DFT results

FeMnBr₆ in No. 146, +2.4% biaxial strain parallel to (0001); rev-vdW-DF2; volume 27.4 Å³ per atom